Calculated properties

Q: What does transition-state theory on r2SCAN+rVV10 give for H2 adsorbed on a full inhibitor layer of octylphosphonic acid (bound by OctPO3H2 + OH* → PC8H18O3* + H2O; 0.7 per nm²) on methylated amorphous SiO2 with 2.8 Si-CH3/nm² and 1.4 OH/nm² (model of SiOCH) (1.45 nm² cell, gas at 10 Pa) (remark: this method missed its lab check on layers' densities and losses; one patch of a glass that a learned potential made; the slab may have a lower form)?
A: The log10(equilibrium coverage) of the molecularly adsorbed species at 250 °C, as a fraction of sites and with reactions neglected is -7.6.

Q: What does r2SCAN on r2SCAN+rVV10 geometries give for a vacuum-separated HfO2 (-111) slab containing 6 cation layers and constructed from the monoclinic structure (space group P21/c) (bare, doped with 1 Mg for Hf and 1 O vacancy per 44 Å² cell, dopants in the outermost cation layer) (remark: the same calculation in r2SCAN+rVV10 missed its lab check)?
A: The segregation energy from the film's middle (negative if favorable) is -1.773 eV per Mg.

Task: estimate the scalar-relativistic MP2 result for an isolated pair of neutral P and Pd atoms (lowest electronic state found, classical scattering by the repulsive part of the potential, by centre-of-mass energy) (remark: not checked against measurements).
Answer: σm at 100 eV 3.61 Å², σm at 300 eV 2.30 Å², σm at 1000 eV 1.19 Å² and σm at 3000 eV 0.575 Å²

Task: estimate the LAK on r2SCAN geometries result for a Zn atom (neighbours O at 2.01, 2.06, 2.07, 2.10 and 2.46 Å; nearest metal In at 3.05 Å; 1.76 Å from the defect) at an O vacancy (charge +1; the missing O was bonded to 2 In and 2 Zn; nearest metals Zn at 1.8 Å, In at 2.0 Å, Zn at 2.1 Å, In at 2.4 Å and Ga at 3.4 Å) in a-InGaZnO4 (cooling rate 270 K/ps) (remark: a learned potential made the glass; it may ionize in a larger cell; this form is never the stable one in HSE06).
Answer: site-projected s spin magnetisation (PAW sphere) 0.014 electrons, np↑ − np↓ within the atomic PAW sphere 0.011 electrons and d contribution to the atomic spin moment inside the PAW sphere 0.011 electrons

Q: What does r2SCAN+rVV10 with HSE06 band edges give for a molybdenum-on-germanium substitution (Mo_Ge) in cristobalite-like GeSe2 (I-42d)?
A: The zero-phonon line for electron capture in charge state +1 is 1.47 eV, the E_rel (e⁻ capture at q = +1) is 0.24 eV, the average phonon energy for electron capture in charge state +1 is 23 meV, the S (Huang–Rhys, lower bound) for e⁻ capture at q = +1 is 10.2, the classical electron capture barrier ΔEb (initial charge +1) is 1.57 eV and the spectral width of the emission at room temperature (e⁻ capture, initial q = +1) is 0.27 eV.

Task: estimate the CCSD(T)//ωB97X-D3(BJ) result for the gas-phase dissociation Ru(allyl)I → Ru(allyl) + I (remark: not checked against measurements).
Answer: bond dissociation energy at 0 K 3.00 eV

Task: estimate the RPBE//rev-vdW-DF2 result for the loss of one H atom from adsorbed CH3NHC to the Ru(10-11) surface, leaving CH2NHC* and H* (remark: not checked against measurements).
Answer: reaction energy at infinite separation of the adsorbed species 0.25 eV

Task: estimate the r2SCAN with spin–orbit coupling + Boltzmann transport with a constant mean free path result for tetragonal Y3Au2 (P4/mbm) (r2SCAN structure) (remark: not checked against measurements).
Answer: relative resistivity change in a transverse magnetic field (orbital effect, averaged over three axes, B times mean free path of 100 T nm) 3.3 %, relative resistivity change in a transverse magnetic field (orbital effect, averaged over three axes, B times mean free path of 1000 T nm) 110 %, longitudinal orbital magnetoresistance Δρ/ρ at Bℓ = 100 T nm, averaged over three axes 1.3 % and longitudinal orbital magnetoresistance Δρ/ρ at Bℓ = 1000 T nm, averaged over three axes 26 %

Q: What does one-shot HSE06 on r2SCAN+rVV10 orbitals and geometries give for an unsupported 6-cation-layer (001) slab cleaved from ferroelectric o-ZrO2 (Pca21) (polar axis c, with 3 H2O taken up on each face and 1 × (H⁺ taken off on the positive face and H⁺ added on the negative face) per 27 Å² cell) (remark: this method missed its lab check; some molecules are loosely bound and turn easily; sensitive to the arrangement of H; the k-mesh can miss a band edge)?
A: The ionisation energy from the bulk band edge (polarisation's positive face) is 7.09 eV and the IP (bulk VBM, P⁻ surface) is 6.19 eV.

Q: What does r2SCAN+rVV10//rev-vdW-DF2 give for the dissociation step *CH3NH → *CH3 + *NH on the (110) facet of W (remark: the same calculation in rev-vdW-DF2 missed its lab check)?
A: The activation energy from the adsorbed reactant is 1.25 eV.

Q: What does RPBE//rev-vdW-DF2 give for N loss from CH2N* to give CH2* and N* on N-terminated ε-TaN(10-11)?
A: The activation energy from the adsorbed reactant is 1.46 eV.

Task: estimate the r2SCAN+rVV10 result for a restructured surface of fluorine-containing amorphous Al2O3 following uptake of 7.2 HF per nm² (1.11 nm² cell) (remark: a rebuilt layer, which a real surface needn't reach; from a provisional projection; one patch of a glass that a learned potential made).
Answer: ICOHP before modification, averaged over the intact back bonds between Al and lifted surface O bound to 2 added H -5.32 eV and post-modification average ICOHP of the intact back-bonds to Al from a raised surface O coordinated to 2 added H -4.24 eV

Q: What does r2SCAN on HSE06 geometries give for an yttrium vacancy (V_Y) in cubic Y2O3 (charge +1, spin 1, on the Y site with 6 O at a mean 2.28 Å, about C1 symmetry, nucleus: O with 3 Y at 2.15 to 2.23 Å, 3.14 Å from the atom with the most spin) (remark: the state is in doubt; in a test radical the isotropic part was over 25% off the all-electron value)?
A: The isotropic hyperfine parameter a for ¹⁷O is -6.99 MHz and the anisotropic ¹⁷O hyperfine coupling constant b (A∥ = a + 2b) is -7.76 MHz.

Task: estimate the hybrid DFT (HSE06) result for a substitutional aluminum impurity complexed with a substitutional boron impurity (Al_Si–B_Si) in diamond cubic Si (in its lowest form at each charge) (remark: the pair may not be bound).
Answer: hydrostatic strain-induced shift in formation energy for charge state q = -2 at ΔV/V = -1.5%, with EF at the valence band maximum -123 meV, hydrostatic strain-induced shift in formation energy for charge state q = -2 at ΔV/V = +1.5%, with EF at the valence band maximum 114 meV, formation energy shift for q = -2 at EF = EV under -2% in-plane biaxial strain on (001), energetically preferred orientation -405 meV, formation energy shift for q = -2 at EF = EV under +2% in-plane biaxial strain on (001), energetically preferred orientation -152 meV, E_form(ε = -1%) − E_form(ε = 0), uniaxial σ ∥ [110], q = -2, EF = EV, lowest-energy orientation -199 meV and E_form(ε = +1%) − E_form(ε = 0), uniaxial σ ∥ [110], q = -2, EF = EV, lowest-energy orientation -37 meV

Q: What does DFT (r2SCAN) give for an iridium-on-titanium substitution (Ir_Ti) in anatase TiO2?
A: The shortest Ir–O bond length, q = -1 is 2.00 Å and the Ir off-site displacement, q = -1 is 0.01 Å.

Q: What does PBE0-D3(BJ)/SMD//B3LYP-D4 give for Si-C cleavage by HF2⁻(aq) in Si(OH)3-CH2SiH3 (cluster model for SiC or SiCO) (no further explicit waters, etchant at 1 mol/L, associative path) (remark: this method missed its lab check; with so few waters the separated reactants lie too high, so the etchant seems too reactive)?
A: The Gibbs free energy of association of the separated reactants into the reactant complex at 25 °C is -4.1 kJ mol⁻¹, the first transition-state free energy referenced to the reactants at infinite separation (silicon–fluorine bond formation, 25 °C) is 46.4 kJ mol⁻¹, the Gibbs free energy of the intermediate (adduct) relative to the separated reactants at 25 °C is 28.0 kJ mol⁻¹, the free energy of the second transition state (Si–C bond breaking and hydrogen transfer) relative to the isolated reactants at 25 °C is 120.3 kJ mol⁻¹ and the ΔG of the product complex vs. separated reactants (25 °C) is -89.0 kJ mol⁻¹.